Computed values

* Na2PbUS4 [P2/m]: r2SCAN shifted to the HSE06 gap calculated onset above band gap 0.23 eV, onset of direct absorption at 10 per μm 3.04 eV, direct absorption at 589 nm 0.00 per μm, efficiency of an ideal solar cell 0.5 μm thick by direct absorption 9.5 %
* Sb2Te2Se [R3m]: r2SCAN shifted to the HSE06 gap + SOC calculated onset above band gap 0.13 eV, onset of direct absorption at 10 per μm 0.96 eV, direct absorption at 589 nm 100 per μm, efficiency of an ideal solar cell 0.5 μm thick by direct absorption 4.9 %
* Rb2 Se4 Sn1 U1 [P2/m, no. 10]: r2SCAN+rVV10 shifted to the HSE06 gap calculated onset above band gap 0.37 eV, onset of direct absorption at 10 per μm 2.31 eV, direct absorption at 589 nm 2.4 per μm, efficiency of an ideal solar cell 0.5 μm thick by direct absorption 19.4 %
* Au1 Br6 K2 Mn1 [I4/m, no. 87]: r2SCAN+U+rVV10 shifted to the HSE06 gap calculated onset above band gap 0.19 eV, onset of direct absorption at 10 per μm 1.52 eV, direct absorption at 589 nm 22 per μm, efficiency of an ideal solar cell 0.5 μm thick by direct absorption 25.3 %
* C5H4ClNO2 [P21/c, no. 14]: r2SCAN+rVV10 shifted to the HSE06 gap calculated onset above band gap 0.07 eV, onset of direct absorption at 10 per μm 3.79 eV, direct absorption at 589 nm 0.00 per μm, efficiency of an ideal solar cell 0.5 μm thick by direct absorption 0.3 %
* Ti2ON2 [P1]: r2SCAN shifted to the HSE06 gap calculated onset above band gap 0.46 eV, onset of direct absorption at 10 per μm 2.92 eV, direct absorption at 589 nm 0.10 per μm, efficiency of an ideal solar cell 0.5 μm thick by direct absorption 12.4 %
* Fe1 O4 V2 [C2/c, no. 15]: r2SCAN+U shifted to the HSE06 gap calculated onset above band gap 0.12 eV, onset of direct absorption at 10 per μm 2.57 eV, direct absorption at 589 nm 0.00 per μm, efficiency of an ideal solar cell 0.5 μm thick by direct absorption 14.9 %
* Cu1 F8 K2 Rb1 [P2/m, no. 10]: r2SCAN shifted to the HSE06 gap calculated onset above band gap 0.59 eV, onset of direct absorption at 10 per μm 3.90 eV, direct absorption at 589 nm 0.00 per μm, efficiency of an ideal solar cell 0.5 μm thick by direct absorption 5.3 %
* Mg1 Mn3 O8 Ti1 [P1, no. 1]: r2SCAN+U shifted to the HSE06 gap calculated onset above band gap 0.42 eV, onset of direct absorption at 10 per μm 3.82 eV, direct absorption at 589 nm 0.00 per μm, efficiency of an ideal solar cell 0.5 μm thick by direct absorption 7.7 %
* Al1 Cs3 P2 [P21/c, no. 14]: r2SCAN+rVV10 shifted to the HSE06 gap calculated onset above band gap 0.31 eV, onset of direct absorption at 10 per μm 2.69 eV, direct absorption at 589 nm 0.93 per μm, efficiency of an ideal solar cell 0.5 μm thick by direct absorption 17.6 %
* Fr4BeBi2 [R-3m]: r2SCAN shifted to the HSE06 gap + SOC calculated onset above band gap 0.76 eV, onset of direct absorption at 10 per μm 1.71 eV, direct absorption at 589 nm 14 per μm, efficiency of an ideal solar cell 0.5 μm thick by direct absorption 9.8 %
* La1 Se4 U1 [C2/m, no. 12]: r2SCAN+rVV10 shifted to the HSE06 gap calculated onset above band gap 0.13 eV, onset of direct absorption at 10 per μm 2.21 eV, direct absorption at 589 nm 7.0 per μm, efficiency of an ideal solar cell 0.5 μm thick by direct absorption 24.2 %
* K1 O2 Rb1 Tl2 [Cm, no. 8]: r2SCAN shifted to the HSE06 gap calculated onset above band gap 0.66 eV, onset of direct absorption at 10 per μm 3.25 eV, direct absorption at 589 nm 0.00 per μm, efficiency of an ideal solar cell 0.5 μm thick by direct absorption 7.5 %
* P1 Se2 [C2/m, no. 12]: r2SCAN+rVV10 shifted to the HSE06 gap calculated onset above band gap 0.23 eV, onset of direct absorption at 10 per μm 1.46 eV, direct absorption at 589 nm 40 per μm, efficiency of an ideal solar cell 0.5 μm thick by direct absorption 23.6 %
* Ac1 Cu1 Ir1 O5 [P-1, no. 2]: r2SCAN shifted to the HSE06 gap calculated onset above band gap 0.01 eV, onset of direct absorption at 10 per μm 1.53 eV, direct absorption at 589 nm 21 per μm, efficiency of an ideal solar cell 0.5 μm thick by direct absorption 31.7 %
* K1 Ni1 Pa1 S3 [Cmcm, no. 63]: r2SCAN shifted to the HSE06 gap calculated onset above band gap 0.05 eV, onset of direct absorption at 10 per μm 1.90 eV, efficiency of an ideal solar cell 0.5 μm thick by direct absorption 29.6 %
* La2 Ni1 O6 Ru1 [R-3, no. 148]: r2SCAN+U shifted to the HSE06 gap calculated onset above band gap 0.22 eV, onset of direct absorption at 10 per μm 2.08 eV, direct absorption at 589 nm 21 per μm, efficiency of an ideal solar cell 0.5 μm thick by direct absorption 10.6 %
* Al1 Cs1 H1 [R-3m, no. 166]: r2SCAN+rVV10 shifted to the HSE06 gap calculated onset above band gap 0.06 eV, onset of direct absorption at 10 per μm 1.02 eV, direct absorption at 589 nm 32 per μm, efficiency of an ideal solar cell 0.5 μm thick by direct absorption 8.0 %
* La2 N5 P1 Th1 [I4/mcm, no. 140]: r2SCAN shifted to the HSE06 gap calculated onset above band gap 0.29 eV, onset of direct absorption at 10 per μm 3.24 eV, direct absorption at 589 nm 0.00 per μm, efficiency of an ideal solar cell 0.5 μm thick by direct absorption 12.2 %
* Br2 Cs2 F4 Ir1 [I4/mmm, no. 139]: r2SCAN+rVV10 shifted to the HSE06 gap calculated onset above band gap 2.79 eV, onset of direct absorption at 10 per μm 4.71 eV, direct absorption at 589 nm 0.23 per μm, efficiency of an ideal solar cell 0.5 μm thick by direct absorption 2.8 %
* Cr2 S3 [P21/m, no. 11]: r2SCAN shifted to the HSE06 gap calculated onset above band gap 0.47 eV, onset of direct absorption at 10 per μm 2.32 eV, direct absorption at 589 nm 0.71 per μm, efficiency of an ideal solar cell 0.5 μm thick by direct absorption 15.1 %
* Ba2 Ir1 O4 [P4/mmm, no. 123]: r2SCAN shifted to the HSE06 gap calculated onset above band gap 0.05 eV, onset of direct absorption at 10 per μm 2.90 eV, direct absorption at 589 nm 0.00 per μm, efficiency of an ideal solar cell 0.5 μm thick by direct absorption 9.7 %
* K4 La3 Pu1 S8 [R-3m, no. 166]: r2SCAN+rVV10 shifted to the HSE06 gap calculated onset above band gap 0.32 eV, onset of direct absorption at 10 per μm 4.34 eV, direct absorption at 589 nm 0.00 per μm, efficiency of an ideal solar cell 0.5 μm thick by direct absorption 4.0 %
* InUCl6 [R-3]: r2SCAN+U shifted to the HSE06 gap calculated onset above band gap 0.06 eV, onset of direct absorption at 10 per μm 2.44 eV, direct absorption at 589 nm 0.00 per μm, efficiency of an ideal solar cell 0.5 μm thick by direct absorption 12.4 %